DFT results

At the DFT-r2SCAN level, an O atom (bonded to 2 In and 2 Zn; 3.98 Å from the defect) at an O vacancy (charge +2; the missing O was bonded to 2 In and 2 Zn; nearest metals Zn at 2.2 Å, In at 2.4 Å, In at 2.4 Å, Ga at 3.0 Å and Zn at 3.5 Å) in amorphous InGaZnO<sub>4</sub> (remark: not checked against measurements; a learned potential made the glass; includes a lasting rearrangement of the glass; without the cell's charged background, about 0.2 eV higher per unit of positive charge; with the core hole its sign may differ) shows an initial-state chemical shift of the O 1s binding energy from its mean in the defect-free film of 0.06 eV and a ΔE<sub>B</sub>(O 1s, initial state) with respect to the same site in the defect-free cell of 0.17 eV.